Simulation summary

formula, symmetry, method, result
Ca7BaN4, P2_1/m, r2SCAN+rVV10, bulk modulus B 42 GPa
EuY2Sc2HfO12, Cm, r²SCAN, mean atomic volume 11.9 A^3/atom